r2SCAN with semicore states run on amorphous oxide of In and Ga in the atomic ratio 3:1, In atom (bonded to 6 O at 2.09 to 2.39 Å) (the lower in coupling of 2 such), defect-free, melt-quenched sample 2 (remark: such values missed their lab check, which had only other elements; a learned potential made the glass) finished: indium-115 quadrupolar coupling C_Q = -237 MHz
r2SCAN with HSE06 band edges + a polaron self-interaction correction run on wurtzite zinc oxide, substitutional Nb on the Zn site (NbZn), Δμ_Nb = 0 eV, Δμ_Zn = 0 eV, relative to the elemental phases (remark: not checked against measurements) finished: defect formation energy of the +2 charge state for E_F at the valence band edge = -5.30 eV
rev-vdW-DF2 run on PF* → F* + P* on the Si-terminated IrSi(011) surface (b < a < c setting) (remark: not checked against measurements) finished: energy of reaction with all species adsorbed separately = -0.85 eV
r2SCAN ΔSCF on HSE06 geometries run on SiO2/Si(001) stack (structure 2), Si atom (bonded to 1 H at 1.58 Å, 1 O at 1.63 Å and 2 Si at 2.34 to 2.37 Å; bonded to the added H; 2.4 Å into the Si from the interface) at interstitial H (charge +1; 1.9 Å into the Si from the interface) in a stack (remark: atoms' shifts narrowly missed their lab check; one small model of the interface; the frozen core made Si's shifts 12% too large in test molecules) finished: ΔBE(Si 2p) vs. the interior mean of defect-free Si = 1.97 eV
HSE06 on r2SCAN geometries run on amorphous oxide of In and Zn in the atomic ratio 1:3, Zn atom (bonded to 4 O; 3.74 Å from the defect) at interstitial H (charge -1; as a hydroxyl; nearest metals Zn at 2.3 Å, Zn at 2.5 Å, Zn at 2.6 Å, In at 2.7 Å and Zn at 3.0 Å) (remark: such values missed their lab check; a learned potential made the glass; it may ionize in a larger cell; metals trap two of the electrons, and in HSE06 such forms are almost never as stable as charge +1) finished: C_Q(⁶⁷Zn) = -19.4 MHz
transition-state theory on r2SCAN+rVV10 run on NH2/NH-terminated amorphous Si3N4 (4.3 NH2/nm², 4.3 NH/nm²), reaction [C6H5S]* + HfCp(NMe2)3 → NMe2* + [C6H5S]Hf(C5H5)(NMe2)2 (HfCp(NMe2)3 = (cyclopentadienyl)tris(dimethylamido)hafnium) at a full inhibitor layer of benzenethiol (bound by PhSH + NH2* → C6H5S* + NH3; 3.4 per nm²), less one molecule per cell,, 1.16 nm² slab cell, gas phase at 10 Pa (remark: not checked against measurements; from a constrained structure, not a true saddle; its edge-sharing tetrahedra may be unusually reactive; one patch of a glass that a learned potential made; the final products' energy is unknown; the slab has a lower form; with estimated vibrations) finished: base-10 logarithm of the per-site net rate in s⁻¹ at 150 °C, assuming no competing reactions = -45.2, base-10 logarithm of the per-site net rate in s⁻¹ at 250 °C, assuming no competing reactions = -37.6, base-10 logarithm of the per-site net rate in s⁻¹ at 350 °C, assuming no competing reactions = -32.4
r2SCAN with HSE06 band edges + a polaron self-interaction correction run on wurtzite AlN (P63mc), Zn on Al's site (remark: this method missed its lab check on levels) finished: 0–0 transition energy for electron capture starting from charge state 0 = 4.30 eV, lattice relaxation energy for electron capture by the 0 charge state = 0.53 eV, mean phonon energy E_ph for capture of an electron by the 0 charge state = 79 meV, HR factor S, lower limit (e⁻ capture, charge state 0) = 6.7, classical barrier for nonradiative electron capture in the 0 charge state = 6.74 eV, FWHM at 300 K of the luminescence from electron capture by a centre of charge 0 = 0.50 eV
HSE06-D3(BJ)//r2SCAN+rVV10 run on SiO2(101) surface (α-cristobalite) bearing 4.9 OH/nm² as single silanols, reaction Mo(CO)6 → Mo(CO)5* + CO (neutral ligand's displacement), lateral cell area of 1.63 nm² (remark: not checked against measurements) finished: activation energy from the adsorbed state = 1.34 eV, TS energy vs. separated reactants = 0.73 eV, reverse barrier from the adsorbed products = 0.59 eV, overall energy barrier including desorption (largest rise from any state to a later one) = 1.34 eV
LAK on r2SCAN geometries run on InGaZnO4 (amorphous, quench rate = 3 K/ps), O atom (bonded to 2 Ga and 1 Zn; 3.61 Å from the defect) at interstitial H (charge +1; as a hydroxyl; nearest metals Ga at 2.3 Å, Zn at 2.4 Å, Zn at 2.5 Å, Ga at 2.6 Å and Zn at 3.2 Å) (remark: such values missed their lab check; a learned potential made the glass) finished: electric quadrupole coupling constant C_Q of the O-17 nucleus = 4.72 MHz
ωB97M-V/SMD//B3LYP-D4 with 12 explicit outer waters run on the aqueous equilibrium [Sn(OH)2(H2O)] ⇌ [Sn(OH)3]⁻ + H⁺ (remark: this method missed its lab check; the method's mean absolute error on like measurements is 1.6 log units) finished: ionisation constant pKa at 25 °C = 7.1, standard molar Gibbs energy of reaction at 25 °C = 40.4 kJ/mol
DD-r2SCAN run on cubic BAs (F-43m), vacancy of As, in its lowest form at each charge (remark: the same atoms are lower as another defect; not checked against measurements) finished: lowest principal elastic dipole moment at charge 0 (positive sign: defect expands the lattice) = -4.5 eV, intermediate eigenvalue of the elastic dipole tensor in charge state 0 (positive for lattice expansion) = -2.9 eV, maximum eigenvalue of the elastic dipole tensor P_ij for q = 0 (positive = expansive) = 2.3 eV
rev-vdW-DF2 with HSE06 band edges run on cubic indium phosphide (F-43m), substitutional Sb on the In site (SbIn), chemical potentials referenced to the elemental phases (remark: not checked against measurements) finished: defect formation energy with E_F halfway between the VBM and CBM = 1.75 eV, favoured charge state with the Fermi energy at the middle of the band gap = 1 e
ωB97X-D3(BJ) run on gaseous GaHMeCl, name: chlorohydrido(methyl)gallium finished: distance from the gallium centre to a ligand hydrogen atom = 1.555 angstrom, distance between the gallium and carbon atoms = 1.950 angstrom, distance between the gallium and chlorine atoms = 2.158 angstrom, bond angle ∠(C–Ga–Cl) = 115 deg, bond angle ∠(C–Ga–H) = 131 deg, bond angle ∠(Cl–Ga–H) = 114 deg
r2SCAN+rVV10 run on Hf0.5Zr0.5O2 with the monoclinic P21/c structure and 12.5% cationic substitution by Ce, in-plane cell vectors of the polar phase's (001) plane scaled by 0% biaxial strain, own orientation of lowest energy, one special quasi-random Hf14Zr14Ce4O64 cell finished: β = 98.3 deg, cell volume normalised by the number of cation sites = 35.36 Å^3, half the trace of the in-plane stress tensor (tensile positive) = -1.1 GPa
HSE06 (partly with r2SCAN force constants) + T-matrix and Boltzmann transport run on C (Fd-3m), interstitial Zn, neutral, 1e20 defects/cm³ (remark: the same calculation in r2SCAN missed its lab check; from a small supercell, whose images affect the defect strongly) finished: κ_lat(200 K) = 805 W m⁻¹ K⁻¹, κ_lat(400 K) = 397 W m⁻¹ K⁻¹, κ_lat(600 K) = 357 W m⁻¹ K⁻¹
hybrid DFT (HSE06) run on threefold-coordinated As with a dangling bond (bonded to three Ga) near the HfO2/GaAs(110) interface, 1.2 Å into the GaAs from interface 2, the lower (110) face of GaAs against HfO2, total charge +1, reaction: As-H + H in a bond of the channel → bare As + H2 (remark: one path at one site in one model; the bonds that change differ from those named; the end was held apart, and is no minimum; the H2 is bound to the site; the products have a lower arrangement; a lower spin state wasn't relaxed; not checked against measurements) finished: reaction energy (negative = exothermic) = 1.98 eV
DFT (PBEsol) run on Al3Sc (Pm-3m), L12 structure, in tension along [111], other stresses relaxed finished: σ_true at 1% tensile strain = 1.81 GPa, σ_true at 2.5% tensile strain = 4.25 GPa, σ_true at 5% tensile strain = 7.65 GPa, σ_true at 7.5% tensile strain = 10.3 GPa, σ_true at 10% tensile strain = 12.6 GPa, σ_true at 12.5% tensile strain = 14.3 GPa
PBE0-D3(BJ)//ωB97X-D3(BJ) run on electron-induced dipolar dissociation of gaseous InH(OH) into InH⁺ and OH⁻ (remark: not checked against measurements) finished: 0 K thermochemical threshold energy = 8.74 eV
BEEF-vdW on rescaled rev-vdW-DF2 geometries run on Zn-doped Al(111) (one substitutional dopant, site 4.7 Å below the surface) (remark: the same calculation in rev-vdW-DF2 missed its lab check on pure metals) finished: E_f(Zn_Al) with respect to solid Zn and Al = 0.14 eV
ωB97M-V/C-PCM//B3LYP-D4 run on oxidation of the Ge–H bond in the germanium cluster model Ge(GeH3)2(OH)-H by HO2⁻ in water, 3 additional explicit water molecules, 1 M etchant, single-step oxidation (remark: this method missed its lab check) finished: Gibbs energy change ΔG for forming the prereaction complex from the separated reactants at 25 °C = 6.0 kJ/mol, product-complex free energy at 25 °C, referenced to the free reactants = -360.1 kJ/mol
DFT-LDA run on layered hexagonal (held flat) GaN with Mg on 4.17% of the cation sites and Si on 4.17% of the cation sites, stress-free, one quasi-random Ga44Mg2Si2N48 cell (remark: not checked against measurements) finished: total energy relative to the wurtzite structure = 466.7 meV per formula unit
transition-state theory on r2SCAN+rVV10 run on bare TiN(100), reaction MoF6 → MoF5* + F* at a full inhibitor layer of aniline (bound by aniline → C6H6N* + ½ H2; 4.5 per nm²), less one molecule per cell,, 1.78 nm² cell, gas at 10 Pa (remark: not checked against measurements; from a constrained structure, not a true saddle; the adsorbed precursor is ionized, so this holds only at about one per cell; the rate leaves out the wait in a deeper state, so may be far too fast; the top may be a constrained point on the way into the layer; with estimated vibrations) finished: base-10 logarithm of the per-site net rate in s⁻¹ at 250 °C, assuming no competing reactions = 4.2, base-10 logarithm of the per-site net rate in s⁻¹ at 400 °C, assuming no competing reactions = 4.1, base-10 logarithm of the per-site net rate in s⁻¹ at 550 °C, assuming no competing reactions = 4.1
B3LYP-D4/C-PCM run on first transition state in the aqueous cleavage of the B-O bond of [B(OH)3-OSiH3]⁻ (a cluster model of borosilicate glass) by water, 3 further explicit waters, in pure water, dissociative path; at this point: B-O breaks finished: B(central)–O(leaving) bond length = 2.043 angstrom, magnitude of the imaginary vibrational frequency = 261 cm^-1
B2GP-PLYP-D3(BJ)//ωB97X-D3(BJ) run on gas-phase dissociative ionization e⁻ + nPrCOOH → CH3CH2CHC(O)OH + H⁺ + 2 e⁻, parent molecule: butyric acid (remark: this method's mean absolute error is over its lab check's limit) finished: 0 K thermochemical threshold energy = 17.47 eV